Relaxed structures from a DFT study of interstitial He at the perfect screw dislocation in Si (Fd-3m)

They can include metastable forms and reference structures, such as a clean host or a free molecule. Learned potentials proposed many of the starting structures, and made any amorphous part.

The defect in the dipole's cell (HeSi576), relaxed in r2SCAN:
577
Lattice="20.3435 -18.8596 1.9249 19.8426 18.8596 -1.9245 0 0 15.3992" pbc="T T T"
Si 28.87 9.846 -0.919
Si 26.634 6.735 -0.678
Si 13.28 8.965 -0.693
Si 26.643 9.084 -0.696
Si 13.276 6.61 -0.624
Si 15.501 9.765 -0.552
Si 24.408 13.014 -0.562
Si 17.76 5.873 -0.455
Si 24.422 5.926 -0.494
Si 19.969 9.037 -0.487
Si 22.189 9.845 -0.518
Si 15.503 12.121 -0.53
Si 22.186 12.203 -0.48
Si 17.72 12.929 -0.453
Si 19.976 6.681 -0.436
Si 17.787 3.519 -0.312
Si 17.702 15.285 -0.34
Si 19.913 16.102 -0.307
Si 19.856 18.455 -0.076
Si 15.733 0.363 -0.024
Si 39.074 0.381 -0.029
Si 13.569 -0.453 0.051
Si 5.598 0.447 0.076
Si 34.564 3.447 0.074
Si 30.884 3.711 0.117
Si 28.764 0.518 0.335
Si 5.489 2.79 0.349
Si 24.638 -3.511 0.401
Si 13.501 -2.811 0.363
Si 26.858 -2.705 0.542
Si 11.316 -3.698 0.649
Si 7.719 3.512 0.603
Si 11.299 -6.016 0.73
Si 7.71 5.886 0.699
Si 29.139 -6.666 0.834
Si 9.924 6.655 1.048
Si 29.934 6.856 1.015
Si 9.922 9.019 0.967
Si 29.969 9.169 1.007
Si 9.042 -6.662 1.06
Si 31.353 -5.891 1.169
Si 31.337 -3.512 1.248
Si 12.157 9.766 1.185
Si 14.408 5.843 1.347
Si 27.712 6.041 1.263
Si 25.534 9.861 1.274
Si 25.538 12.223 1.318
Si 6.763 -2.658 1.381
Si 12.206 2.678 1.351
Si 27.546 3.718 1.401
Si 16.631 6.639 1.445
Si 23.311 6.709 1.439
Si 16.625 8.994 1.388
Si 23.31 9.067 1.393
Si 18.844 9.803 1.436
Si 14.37 12.93 1.364
Si 4.545 -3.483 1.499
Si 33.564 -2.768 1.46
Si 14.425 3.486 1.496
Si 21.096 5.901 1.5
Si 18.839 12.158 1.466
Si 21.056 12.966 1.465
Si 10.288 -0.548 1.603
He 31.103 1.277 1.587
Si 18.91 2.732 1.647
Si 25.427 2.79 1.616
Si 21.117 3.545 1.636
Si 21.032 15.32 1.589
Si 33.473 -0.405 1.685
Si 35.704 0.353 1.831
Si 23.318 -0.392 1.934
Si 2.201 0.417 1.89
Si 12.406 0.354 1.886
Si 18.986 0.383 1.912
Si 25.479 0.426 1.868
Si 16.78 -0.431 1.959
Si 6.681 -0.334 2.021
Si 19.185 -16.127 2.142
Si 35.559 2.697 2.086
Si 21.388 -15.306 2.185
Si 21.269 -3.547 2.213
Si 16.83 -2.783 2.189
Si 21.35 -12.952 2.322
Si 19.08 -6.707 2.339
Si 21.299 -5.901 2.35
Si 14.618 -3.585 2.293
Si 23.478 -2.733 2.262
Si 4.368 3.577 2.276
Si 14.651 -13.06 2.438
Si 16.874 -12.236 2.359
Si 23.566 -12.147 2.401
Si 16.866 -9.873 2.42
Si 23.563 -9.789 2.438
Si 19.089 -9.065 2.377
Si 14.629 -5.938 2.424
Si 25.786 -6.627 2.514
Si 10.153 -2.769 2.518
Si 12.396 -9.071 2.643
Si 25.782 -8.982 2.576
Si 12.413 -6.726 2.643
Si 28.031 -3.49 2.584
Si 8.819 2.871 2.648
Si 30.885 3.782 2.576
Si 28.022 -5.859 2.7
Si 8.715 0.566 2.927
Si 28.75 0.594 2.867
Si 31.072 6.069 2.87
Si 11.059 5.85 3.041
Si 28.855 9.902 2.99
Si 32.502 -6.741 3.091
Si 7.927 -5.854 3.059
Si 7.943 -3.488 3.161
Si 30.239 -2.754 3.203
Si 28.767 2.921 3.2
Si 11.065 3.484 3.183
Si 13.283 6.636 3.23
Si 26.622 6.753 3.234
Si 13.275 8.998 3.159
Si 26.636 9.107 3.197
Si 15.501 9.782 3.287
Si 22.187 9.838 3.331
Si 15.494 12.14 3.298
Si 24.406 13.002 3.28
Si 34.695 -3.563 3.388
Si 17.756 5.862 3.393
Si 24.41 5.942 3.378
Si 19.973 6.674 3.413
Si 19.968 9.03 3.361
Si 22.186 12.194 3.367
Si 17.715 12.94 3.39
Si 36.917 -2.78 3.511
Si 3.398 -2.718 3.478
Si 15.565 2.697 3.48
Si 17.781 3.508 3.537
Si 24.381 3.588 3.539
Si 17.694 15.297 3.5
Si 19.907 16.107 3.539
Si 22.195 2.765 3.607
Si 36.873 -0.425 3.721
Si 3.249 -0.378 3.803
Si 26.738 -0.335 3.752
Si 15.607 0.356 3.835
Si 22.28 0.413 3.85
Si 32.481 0.397 3.757
Si 39.08 0.386 3.792
Si 19.841 18.459 3.785
Si 13.381 -0.458 3.935
Si 20.094 -0.407 3.869
Si 5.413 0.438 3.89
Si 22.505 -16.093 4.083
Si 17.967 -15.35 4.05
Si 17.947 -3.571 4.129
Si 20.157 -2.758 4.11
Si 30.371 -0.53 4.121
Si 34.474 3.497 4.123
Si 24.628 -3.49 4.249
Si 13.49 -2.801 4.213
Si 32.228 2.744 4.218
Si 5.485 2.796 4.196
Si 17.998 -12.997 4.257
Si 24.688 -12.929 4.328
Si 20.221 -12.186 4.254
Si 20.212 -9.828 4.303
Si 22.436 -9.021 4.347
Si 15.751 -6.725 4.334
Si 22.431 -6.662 4.299
Si 17.968 -5.925 4.258
Si 13.515 -12.238 4.435
Si 15.751 -9.081 4.361
Si 24.654 -5.853 4.395
Si 26.847 -2.666 4.368
Si 26.91 -12.148 4.502
Si 13.532 -9.883 4.506
Si 26.909 -9.794 4.516
Si 11.257 -3.517 4.467
Si 7.666 3.687 4.487
Si 11.259 -5.889 4.573
Si 7.671 6.006 4.564
Si 29.143 -6.682 4.687
Si 29.137 -9.041 4.762
Si 9.927 9.027 4.817
Si 9.922 6.669 4.892
Si 29.968 6.762 4.851
Si 29.993 9.1 4.856
Si 9.031 -6.613 4.952
Si 31.395 -6.012 5.002
Si 31.404 -3.69 5.064
Si 27.768 5.924 5.112
Si 12.156 9.778 5.059
Si 25.514 9.891 5.139
Si 6.774 -2.693 5.205
Si 12.219 2.649 5.229
Si 27.742 3.548 5.239
Si 14.409 5.832 5.194
Si 16.626 8.993 5.226
Si 25.52 12.242 5.182
Si 14.382 12.911 5.216
Si 4.553 -3.501 5.336
Si 33.586 -2.785 5.321
Si 16.632 6.636 5.291
Si 23.299 6.718 5.304
Si 23.3 9.074 5.254
Si 18.847 9.802 5.282
Si 18.843 12.159 5.306
Si 21.063 12.97 5.31
Si 8.697 0.533 5.447
Si 25.532 2.795 5.45
Si 14.437 3.469 5.351
Si 21.086 5.907 5.357
Si 21.044 15.327 5.429
Si 18.893 2.734 5.508
Si 21.095 3.553 5.508
Si 33.654 -0.413 5.601
Si 6.578 -0.369 5.725
Si 18.965 0.382 5.743
Si 25.666 0.448 5.696
Si 35.83 0.367 5.7
Si 16.777 -0.435 5.765
Si 23.448 -0.376 5.782
Si 2.204 0.415 5.781
Si 19.124 -16.123 5.948
Si 12.303 0.325 5.882
Si 21.351 -15.315 6.006
Si 16.822 -2.785 6.031
Si 35.644 2.708 5.992
Si 14.613 -3.593 6.14
Si 21.283 -3.533 6.068
Si 23.498 -2.719 6.122
Si 4.36 3.574 6.115
Si 21.348 -12.96 6.165
Si 16.872 -12.213 6.208
Si 23.569 -12.157 6.249
Si 19.092 -9.053 6.229
Si 19.087 -6.696 6.192
Si 21.307 -5.889 6.202
Si 14.648 -13.012 6.31
Si 16.87 -9.855 6.271
Si 23.56 -9.8 6.285
Si 14.629 -5.947 6.266
Si 25.788 -9.017 6.418
Si 12.406 -6.725 6.446
Si 25.782 -6.654 6.356
Si 28.006 -3.5 6.405
Si 8.831 2.756 6.353
Si 31.115 3.491 6.425
Si 12.4 -9.082 6.464
Si 28.007 -5.868 6.542
Si 10.162 -2.878 6.515
Si 30.366 -0.568 6.645
Si 31.13 5.859 6.639
Si 10.268 -0.573 6.786
Si 28.875 9.85 6.833
Si 7.904 -5.835 6.942
Si 30.257 -2.878 6.912
Si 11.041 5.846 6.883
Si 32.5 -6.726 6.986
Si 11.033 3.479 7.003
Si 26.638 6.744 7.037
Si 13.28 8.965 7.002
Si 26.644 9.092 7.019
Si 7.911 -3.476 7.054
Si 28.915 2.78 7.135
Si 13.277 6.61 7.072
Si 15.504 9.759 7.131
Si 15.51 12.111 7.139
Si 24.404 13.017 7.148
Si 34.715 -3.595 7.233
Si 17.759 5.876 7.249
Si 24.427 5.934 7.218
Si 19.966 9.04 7.217
Si 22.186 9.849 7.19
Si 22.182 12.207 7.224
Si 17.724 12.926 7.236
Si 3.418 -2.72 7.317
Si 15.577 2.706 7.344
Si 19.976 6.684 7.272
Si 17.713 15.28 7.343
Si 36.926 -2.787 7.367
Si 22.232 2.767 7.445
Si 17.785 3.522 7.401
Si 24.442 3.579 7.374
Si 19.922 16.1 7.382
Si 32.414 0.332 7.505
Si 36.893 -0.436 7.607
Si 19.873 18.452 7.606
Si 3.383 -0.376 7.657
Si 20.077 -0.404 7.699
Si 26.667 -0.367 7.727
Si 15.734 0.364 7.679
Si 22.283 0.413 7.659
Si 39.081 0.385 7.658
Si 13.57 -0.452 7.755
Si 5.606 0.441 7.77
Si 22.491 -16.09 7.914
Si 18.022 -15.338 7.917
Si 17.939 -3.566 7.977
Si 20.15 -2.755 7.956
Si 28.788 0.544 7.994
Si 5.496 2.786 8.034
Si 34.535 3.469 8.007
Si 18.006 -12.985 8.102
Si 20.226 -12.18 8.098
Si 22.434 -6.664 8.148
Si 17.962 -5.922 8.108
Si 24.642 -3.505 8.1
Si 13.502 -2.811 8.065
Si 24.689 -12.931 8.184
Si 20.217 -9.825 8.15
Si 15.747 -9.083 8.216
Si 22.439 -9.021 8.194
Si 15.743 -6.726 8.188
Si 24.657 -5.864 8.241
Si 26.864 -2.695 8.24
Si 32.317 2.646 8.219
Si 13.519 -12.231 8.294
Si 7.724 3.51 8.294
Si 26.904 -12.13 8.398
Si 13.519 -9.866 8.362
Si 26.905 -9.78 8.392
Si 11.302 -6.018 8.437
Si 11.317 -3.699 8.354
Si 7.71 5.883 8.396
Si 29.141 -6.673 8.532
Si 29.14 -9.037 8.613
Si 30.028 6.644 8.662
Si 9.924 6.652 8.746
Si 9.921 9.014 8.666
Si 30.026 9.014 8.686
Si 9.045 -6.658 8.795
Si 31.357 -5.908 8.867
Si 31.357 -3.535 8.949
Si 27.766 6.005 8.94
Si 12.156 9.757 8.884
Si 27.793 3.688 9.043
Si 14.404 5.846 9.047
Si 25.538 9.857 8.987
Si 25.538 12.222 9.027
Si 6.76 -2.658 9.093
Si 12.2 2.679 9.052
Si 16.626 6.646 9.144
Si 16.62 9.001 9.085
Si 23.311 9.067 9.102
Si 18.839 9.806 9.136
Si 14.393 12.866 9.052
Si 4.54 -3.48 9.204
Si 33.604 -2.842 9.164
Si 14.418 3.488 9.198
Si 21.101 5.903 9.207
Si 23.32 6.709 9.151
Si 18.834 12.161 9.165
Si 21.05 12.97 9.167
Si 10.285 -0.547 9.307
Si 25.595 2.796 9.29
Si 21.028 15.323 9.291
Si 33.531 -0.508 9.399
Si 18.917 2.735 9.359
Si 21.131 3.547 9.355
Si 35.744 0.342 9.536
Si 23.341 -0.381 9.636
Si 2.216 0.416 9.578
Si 12.404 0.355 9.587
Si 18.985 0.384 9.617
Si 25.51 0.434 9.57
Si 16.779 -0.432 9.662
Si 6.678 -0.333 9.727
Si 19.188 -16.121 9.793
Si 35.76 2.695 9.814
Si 21.391 -15.302 9.853
Si 21.277 -3.54 9.913
Si 16.828 -2.786 9.89
Si 21.348 -12.949 10.015
Si 19.085 -6.701 10.039
Si 21.304 -5.895 10.049
Si 14.616 -3.591 9.995
Si 23.488 -2.725 9.961
Si 4.38 3.578 9.958
Si 16.881 -12.222 10.061
Si 23.566 -12.146 10.096
Si 16.872 -9.864 10.122
Si 23.563 -9.789 10.135
Si 19.093 -9.058 10.077
Si 14.628 -5.947 10.126
Si 14.658 -13.03 10.16
Si 25.788 -6.628 10.212
Si 10.15 -2.77 10.22
Si 12.412 -9.097 10.344
Si 25.783 -8.983 10.273
Si 12.414 -6.746 10.345
Si 28.042 -3.496 10.278
Si 8.812 2.871 10.348
Si 28.025 -5.864 10.396
Si 31.23 3.441 10.425
Si 28.816 0.563 10.519
Si 31.174 5.812 10.526
Si 8.711 0.567 10.631
Si 11.055 5.851 10.742
Si 28.903 9.795 10.674
Si 32.505 -6.754 10.791
Si 7.93 -5.861 10.782
Si 7.943 -3.49 10.875
Si 30.258 -2.776 10.895
Si 28.96 2.857 10.892
Si 11.058 3.485 10.883
Si 13.279 6.636 10.931
Si 26.669 6.712 10.924
Si 13.272 8.998 10.862
Si 26.661 9.07 10.889
Si 15.501 9.774 10.995
Si 22.182 9.842 11.032
Si 15.497 12.127 11.013
Si 24.4 13.006 10.982
Si 34.747 -3.656 11.064
Si 17.75 5.868 11.094
Si 24.445 5.927 11.072
Si 19.969 6.677 11.113
Si 19.963 9.034 11.062
Si 22.18 12.199 11.069
Si 17.715 12.934 11.096
Si 36.943 -2.808 11.205
Si 3.392 -2.714 11.18
Si 15.556 2.697 11.179
Si 17.77 3.512 11.235
Si 24.491 3.572 11.22
Si 17.698 15.288 11.21
Si 19.907 16.105 11.247
Si 22.267 2.766 11.298
Si 36.925 -0.455 11.406
Si 26.783 -0.341 11.436
Si 32.592 0.246 11.435
Si 3.245 -0.374 11.504
Si 15.601 0.354 11.535
Si 22.293 0.414 11.549
Si 39.121 0.375 11.482
Si 19.845 18.455 11.497
Si 13.377 -0.461 11.635
Si 20.102 -0.404 11.568
Si 5.407 0.443 11.592
Si 22.524 -16.092 11.751
Si 18.106 -15.341 11.752
Si 17.949 -3.571 11.829
Si 20.161 -2.756 11.809
Si 30.422 -0.55 11.79
Si 34.721 3.48 11.79
Si 24.637 -3.488 11.945
Si 13.486 -2.807 11.913
Si 5.475 2.8 11.895
Si 18.014 -12.989 11.959
Si 24.689 -12.93 12.022
Si 20.231 -12.177 11.955
Si 20.22 -9.821 12.003
Si 22.442 -9.016 12.046
Si 15.752 -6.731 12.037
Si 22.436 -6.658 11.998
Si 17.97 -5.926 11.959
Si 15.756 -9.088 12.069
Si 24.659 -5.851 12.093
Si 26.859 -2.67 12.061
Si 32.625 2.521 12.084
Si 13.544 -12.252 12.151
Si 26.91 -12.15 12.199
Si 13.538 -9.897 12.22
Si 26.907 -9.796 12.214
Si 11.254 -3.529 12.165
Si 7.658 3.688 12.187
Si 11.261 -5.905 12.269
Si 7.667 6.006 12.264
Si 29.14 -6.691 12.386
Si 29.135 -9.047 12.461
Si 9.924 9.026 12.52
Si 30.031 8.963 12.549
Si 9.053 -6.686 12.641
Si 30.042 6.569 12.564
Si 9.919 6.668 12.593
Si 31.392 -6.031 12.703
Si 31.407 -3.715 12.765
Si 27.799 5.879 12.816
Si 12.153 9.777 12.764
Si 25.522 9.878 12.82
Si 6.766 -2.683 12.906
Si 12.21 2.649 12.928
Si 14.404 5.832 12.895
Si 16.622 8.997 12.937
Si 23.305 9.068 12.943
Si 25.525 12.232 12.87
Si 14.383 12.892 12.941
Si 4.547 -3.496 13.04
Si 33.641 -2.945 12.991
Si 14.428 3.47 13.05
Si 27.884 3.512 12.955
Si 21.09 5.905 13.047
Si 16.627 6.639 12.995
Si 23.308 6.71 12.987
Si 18.844 9.804 12.985
Si 18.84 12.16 13.014
Si 21.059 12.972 13.015
Si 8.691 0.536 13.15
Si 21.039 15.329 13.138
Si 33.771 -0.636 13.216
Si 18.898 2.733 13.19
Si 25.629 2.78 13.154
Si 21.106 3.549 13.177
Si 6.569 -0.361 13.429
Si 35.882 0.327 13.375
Si 18.963 0.381 13.437
Si 25.694 0.433 13.385
Si 16.774 -0.438 13.462
Si 23.464 -0.375 13.475
Si 2.205 0.416 13.488
Si 19.243 -16.131 13.635
Si 12.299 0.325 13.58
Si 35.868 2.689 13.639
Si 21.43 -15.312 13.699
Si 16.82 -2.789 13.729
Si 14.609 -3.599 13.839
Si 21.288 -3.532 13.766
Si 23.505 -2.718 13.818
Si 4.364 3.577 13.828
Si 21.362 -12.958 13.864
Si 16.884 -12.216 13.921
Si 23.577 -12.152 13.947
Si 19.098 -9.051 13.931
Si 19.09 -6.695 13.892
Si 21.31 -5.888 13.901
Si 14.665 -13.035 14.029
Si 16.877 -9.858 13.979
Si 23.565 -9.797 13.985
Si 14.625 -5.955 13.966
Si 25.791 -9.016 14.118
Si 12.4 -6.738 14.146
Si 25.783 -6.654 14.056
Si 28.003 -3.503 14.101
Si 8.822 2.758 14.056
Si 12.398 -9.098 14.164
Si 28.006 -5.869 14.24
Si 10.16 -2.88 14.209
Si 30.352 -0.564 14.31
Si 10.265 -0.574 14.482
Si 32.577 2.493 14.53
Si 7.909 -5.849 14.61
Si 30.249 -2.871 14.599
Si 11.039 5.846 14.585
Si 31.096 5.895 14.565
Si 32.497 -6.729 14.694
Si 7.911 -3.486 14.737
Si 11.028 3.479 14.705
Si 34.716 -3.62 14.97
Si 3.413 -2.716 15.022
Si 32.507 0.191 14.978
Si 15.578 2.705 15.036
Si 28.777 2.799 15.049
Si 24.424 3.569 15.032
Si 36.923 -2.797 15.078
Si 22.217 2.762 15.116
Si 36.889 -0.446 15.319
Si 22.281 0.409 15.347
Si 3.375 -0.373 15.366
Si 20.075 -0.408 15.391
Si 26.655 -0.382 15.43
Si 22.5 -16.091 15.637
Si 18.181 -15.338 15.597
Si 17.938 -3.569 15.675
Si 20.149 -2.758 15.653
Si 18.03 -12.99 15.805
Si 20.241 -12.176 15.8
Si 22.434 -6.665 15.848
Si 17.959 -5.926 15.807
Si 24.69 -12.928 15.887
Si 20.225 -9.822 15.852
Si 15.74 -9.09 15.919
Si 22.444 -9.019 15.895
Si 15.739 -6.731 15.888
Si 24.656 -5.867 15.941
Si 13.491 -12.241 16.017
Si 26.904 -12.127 16.1
Si 13.507 -9.872 16.065
Si 26.905 -9.776 16.094
Si 29.14 -9.031 16.315
